Calculated properties

PBEsol ΔSCF on r²SCAN+rVV10 geometries run on amorphous HfO2 bearing 6.7 OH groups per square nanometer, F atom (bonded to Mo; one of 5 alike) of intact adsorbed MoF6, at a coverage of 0.84/nm² (remark: not checked against measurements; one small patch, and a learned potential made the glass; partly dissociated, with a bond stretched by over 18%; a bond of the surface opens) finished: core-level F 1s binding-energy shift (relative to F bonded to Mo in gaseous MoF6) = -3.80 eV
r²SCAN run on amorphous Ga-Zn oxide (Ga:Zn = 1:5), O atom (bonded to 1 Ga and 2 Zn at 1.81 to 2.01 Å), defect-free, quenched sample 2 (remark: such values missed their lab check; a learned potential made the glass) finished: quadrupole coupling C_Q of ¹⁷O = 4.55 MHz, field-gradient asymmetry η = 0.24
r²SCAN on HSE06 geometries run on c-silicon, substitutional Pt (Pt_Si), charge +1, spin 1/2, about C3v symmetry, nucleus: Pt with 4 Si at 2.36 to 2.37 Å, part of the defect, 2.37 Å from the atom with the most spin (remark: transition-metal guests' couplings missed their lab check; the orbital term is left out, and may be large; in a test radical the isotropic part was over 25% off the all-electron value) finished: axial ¹⁹⁵Pt hyperfine coupling b (A∥ = a + 2b) = 262 MHz
r²SCAN + Boltzmann transport with a constant relaxation time run on GaTi2C MAX phase (space group P6_3/mmc), r²SCAN geometry (remark: this method missed its lab check on Hall coefficients for a constant mean free path; the mean Hall coefficient's sign depends on the scattering that is assumed; so anisotropic that a polycrystal's value can lie far from the mean) finished: ordinary weak-field Hall coefficient at 295 K (negative if electron-like) (field along a) = -3.49 ×10⁻¹⁰ m³/C, ordinary weak-field Hall coefficient at 295 K (negative if electron-like) (field along c) = 0.826 ×10⁻¹⁰ m³/C, ordinary weak-field Hall coefficient at 295 K (negative if electron-like) (averaged over directions) = -2.05 ×10⁻¹⁰ m³/C
rev-vdW-DF2 run on gaseous Co(C5H5)2, from the crystal with space group P21/c, 2 formula units per primitive cell, hypothetical packing copied from the Fe analogue finished: dipole moment = 0.03 D, lowest harmonic wavenumber = 32 cm-1, mean Co-C bond length = 2.093 Å
RPBE//r²SCAN+rVV10 run on rearranged OH-terminated amorphous InGaZnO4 after adsorption of 5.2 HF/nm², removal of one surface atom as ZnF2(g), 1.16 nm² supercell (remark: not checked against measurements; a rebuilt layer, which a real surface needn't reach; an upper bound; one patch of a glass that a learned potential made) finished: removal energy (at the easiest site found, with any ligands taken from the surface) = 1.76 eV
r²SCAN+rVV10 run on β-Si3N4(0001) with surface densities of 6.0 nm⁻² for NH2 and 6.0 nm⁻² for NH, band of the symmetric N-H stretch of weakly hydrogen-bonded NH2 bonded to Si (one mode per cell) at the reacting site after the step N-H* + SiH3(NiPr2) → N-SiH3* + HNiPr2, 1.5 nm² surface cell (remark: such values missed their lab check in r2SCAN+rVV10; the product may have lower forms) finished: harmonic wavenumber = 3500 cm-1, harmonic wavenumber with D in place of H = 2530 cm-1
r²SCAN+rVV10 run on a (001) superlattice of anatase TiO2 and SiO2, 2 and 2 cation planes in turn, stress-free, space group P21/m, the ideal anatase cell's axes a ≤ b (remark: this method missed its lab check) finished: soft-mode frequency along a = 423 cm-1, soft-mode frequency along b = 426 cm-1, soft-mode frequency along c = 502 cm-1, soft-mode share of the ionic permittivity along a = 0.23, soft-mode share of the ionic permittivity along b = 0.56, soft-mode share of the ionic permittivity along c = 0.73
r²SCAN run on 4H-SiC (space group P63mc), interstitial Al, in the lowest form on its migration path (remark: not checked against measurements) finished: relaxation volume (charge +3, Fermi level at the valence band top) = 11.6 Å³, relaxation volume (charge +3, Fermi level at the conduction band bottom) = 12.6 Å³
transition-state theory on ωB97M-V//r²SCAN+rVV10 with a CCSD(T) cluster correction run on a-SiO2 surface, OH coverage 4.1 nm⁻², etch step (*O)SiF3 + HF(g) + HF(g) → *OH + HF(g) + SiF4(g) (HF breaking the last Si-O back bond, with a second HF as the proton's relay; once the site has reacted with 2 HF), 1.45 nm² cell, Si site starting with 1.57, 1.57 and 1.57 Å bonds to F and one 1.59 Å bond to O (remark: r2SCAN+rVV10 missed its lab check on barriers; a higher saddle may lie on the way; a lower path may exist; one patch of a glass that a learned potential made; one site of one small amorphous model; the surface is metastable, as it has a lower form) finished: log10 of the rate constant of crossing the barrier in s⁻¹ (from the adsorbed state, 25 °C) = -12.2, log10 of the rate constant of crossing the barrier in s⁻¹ (from the adsorbed state, 250 °C) = -2.0, log10 of the rate constant of crossing the barrier in s⁻¹ (from the adsorbed state, 600 °C) = 3.4
r²SCAN-D4//ωB97X-D3(BJ) run on electron-impact cracking of TeO2(OH) gas to TeO2⁺ + OH + 2e⁻ (remark: not checked against measurements) finished: thermochemical threshold energy at 0 K = 12.26 eV
PBEsol ΔSCF on r²SCAN+rVV10 geometries run on clean NiAl(110) surface, C atom (bonded to 3 H and C) of intact adsorbed EtOH, at a coverage of 1.08/nm² (remark: not checked against measurements; the hole is probably overscreened in this small cell) finished: core-level C 1s binding-energy shift (relative to C bonded to 3 H and C in gaseous EtOH, after adding the adsorbate-free surface's work function) = -0.42 eV
rev-vdW-DF2//r²SCAN+rVV10 run on otherwise clean Si(001)-2×1, with its top three layers of Ge, reaction H* + H* → H2(g) (recombinative desorption) at the two atoms of one dimer (Ge-H and Ge-H), 2.36 nm² supercell (remark: r2SCAN+rVV10 missed its lab check on barriers; a higher saddle may lie on the way; other bonds change too; the surface rearranged as it relaxed) finished: activation barrier = 1.70 eV, reverse barrier (from the adsorbed products) = 0.98 eV
ωB97X-D3(BJ) run on gas-phase TS connecting the reactants NH3 and SiCl(OSiH3)3 with the products HCl and Si(NH2)(OSiH3)3, singlet path; second reactant: a molecular model of a chloride; surface modeled: silica finished: Si-N distance (forming bond) = 1.88 Å, Si-N Mayer bond order (forming bond) = 0.83
ωB97X-D3(BJ) run on gaseous Si(CF3)Cl⁻, doublet, anion of: chloro(trifluoromethyl)silicon finished: zero-point energy = 0.398 eV, lowest harmonic wavenumber = 58 cm-1, highest harmonic wavenumber = 1156 cm-1
r²SCAN with half a core hole run on amorphous InGaZnO_x (In/Ga/Zn molar ratio 4/1/1), O atom (neighbours Zn at 1.97 Å (which has 4 O), In at 2.17 Å (5 O), In at 2.25 Å (6 O), In at 2.33 Å (6 O)), non-defective cell, melt-quench realization 1, spectrum broadened by 1 eV, photon energies calibrated using the experimental ZnO peak (remark: such values missed their lab check; a learned potential made the glass) finished: onset of the O K-edge absorption (where the cross-section reaches 0.25 Mb) = 531.29 eV, centroid of the O K-edge absorption (over 528 to 548 eV) = 538.17 eV, peak energy of the O K-edge absorption (1st of 3 peaks) = 533.3 eV, peak energy of the O K-edge absorption (2nd of 3 peaks) = 536.1 eV, peak energy of the O K-edge absorption (3rd of 3 peaks) = 542.9 eV